DFT results

Within DFT-PBEsol, MnRh2Ga4 (space group P4/mmm) is found to have a bulk modulus B of 152 GPa.